Computed values

cubic Cu-In compound CuIn (space group Pm3̄m) by GGA-PBEsol -> volume 16.7 Å³/atom
rhombohedral lithium iron niobium oxide Li₃Fe₃NbO₈ (space group R3̄m) by GGA-PBE -> largest spin moment on one atom 3.866 μB
hexagonal cobalt indium phosphide Co₄InP (space group P6̄m2) by GGA-PBE -> calculated band gap 0.00 eV
monoclinic tantalum niobium tungsten arsenide TaNbW₂As₈ (space group Cm), ε_biax = -2% in the (100) plane by r²SCAN -> longest distance from As to its first shell of neighbours 2.968 Å, strain normal to the (100) plane 1.348 %
MoRhCo2 (space group P3m1) by GGA-PBEsol -> density of states within about 0.2 eV of the Fermi level 1.153 states/eV per atom, mean Fermi velocity 3.123 10⁵ m/s, spin polarisation near the Fermi level -19.15 %, largest spin moment on one atom 1.639 μB, Drude plasma energy (mean over directions) 5.636 eV, Drude plasma energy (in the basal plane) 6.040 eV
rhombohedral In₄NPAs₂ (space group R3m) by r²SCAN -> density of states within about 0.2 eV of the Fermi level 0.078 states/eV per atom
YGe2NbO8 (space group I-4) by HSE06@PBE -> calculated band gap 4.91 eV
TiZrSe2Te2, sheet by r²SCAN (remark: doubtful) -> density of states within about 0.2 eV of the Fermi level 0.214 states/eV per atom
NaCoPd2Si2 (space group Imm2) by GGA-PBE -> magnetic moment 0.00 μB/atom
In4PSb3 (space group Pmm2) by GGA-PBE -> shear modulus (Hill average) 21.15 GPa, Young's modulus (Hill average) 54.10 GPa, Poisson's ratio (Hill average) 0.279, Vickers hardness (empirical estimate) 3.194 GPa, longitudinal speed of sound in a polycrystal 3.622 km/s, transverse speed of sound in a polycrystal 2.005 km/s
indium monosulfide (InS), sheet, biaxial strain ε_∥ = -0.5% by PW91 -> electron affinity 3.74 eV
GaAlNAs (space group P3m1), -2.4% biaxial strain in the (0001) plane by PET-MAD-S 1.6 (machine-learned potential) -> volume 15.9 Å³/atom
trigonal silver copper bromide AgCuBr₂ (space group P3m1) by GGA-PBEsol -> formation energy -0.34 eV/atom
rhombohedral cadmium tin fluoride CdSnF₆ (space group R3̄), ε_biax = +1.5% in the (0001) plane by GGA-PBE -> calculated band gap 3.89 eV
hexagonal scandium phosphide (ScP) (space group P6₃/mmc), with the lattice vectors of TiP by GGA-PBEsol -> mean distance to the nearest neighbour 2.452 Å, mean distance from the Sc site to its 6 nearest neighbours 2.467 Å
orthorhombic aluminum tantalum niobium oxide Al₂TaNbO₈ (space group Pnc2) by r²SCAN -> hole mass (harmonic mean over directions) 1.494 m_e
tetragonal Ta-W-Ru compound Ta₂WRu₉ (space group P4/mmm) by SevenNet-0 (machine-learned potential) -> volume 14.9 Å³/atom
tetragonal K₂Mg₂SbBi (space group P4mm) by PBE+D3(BJ) (remark: doubtful) -> hole mass (harmonic mean over directions) 0.479 m_e
Sn3S2Se (space group P2/m) by GGA-PBEsol -> mean distance from the Sn site to its 6 nearest neighbours 2.903 Å
rhombohedral B₂NP (space group R3m), ε_biax = -2% in the (0001) plane by GGA-PBE (remark: without LO-TO splitting) -> highest zone-center phonon 986 cm-1
tetragonal ordered Hf₀.₂₅Ti₀.₇₅S₂ (space group P4̄m2) by SevenNet-0 (machine-learned potential) -> volume 18.4 Å³/atom
trigonal Al₂NP (space group P3m1) by DFT-LDA (remark: without LO-TO splitting) -> highest zone-center phonon 658 cm-1
trigonal SnSi₂Ge₃ (space group P3m1), (0001)-plane biaxial strain: +3%, cell clamped out of plane by GGA-PBE -> density of states within about 0.2 eV of the Fermi level 0.048 states/eV per atom
monoclinic ruthenium nickel germanide RuNiGe₂ (space group P2₁) by GGA-PBE -> density of states at the Fermi level 0.150 states/eV per atom